We ran PBEsol on Ta randomly substituted for Mo in cubic Mo (No. 229) (25.0 for every 100 atomic sites of the perfect crystal) and found that its minimum Ta–Ta nearest-neighbor distance is 2.72 Å, its minimum Ta–Mo nearest-neighbor distance is 2.66 Å and its minimum Mo–Mo nearest-neighbor distance is 2.65 Å.